Calculated properties

Calculations on a surface Zr atom (bonded to 7 O; 1.4 Å below the adsorbate-free surface's top heavy atom) beside reacted ClF3 (split into ClF (on O and Zr) and 2 × F (on Zr)) on bare, unpassivated (-111) surface of the monoclinic polymorph of ZrO2 (coverage 0.75 per nm²) with HSE06 ΔSCF on r2SCAN+rVV10 geometries (remark: its lab check passed, but had no case like this; other products may be lower; less sure for a transition metal in a compound) yield a Zr 3d5/2 BE shift from the substrate signal of 0.07 eV.